Calculated properties

F2GaH2N (Amm2) was studied in HSE06+D3, where its computed smallest direct band-gap energy Eg,dir equals 6.44 eV, its ρ equals 3.52 g/cc and its formation energy with respect to competing phases equals 25 meV per atom.